Computed values

An ordered monolayer of the thiol C12H26S (R-SH → RS* + ½ H2, R = dodecyl) on bare Rh(111) surface (grafting density 4.02 molecules/nm², 1 per simulation cell) was studied in rev-vdW-DF2, where its number of gauche defects in the chains equals 0 per cell, its average number of bonds to the surface equals 3 per molecule and its mean d(S_mol–Rh_surf) equals 2.50 Å.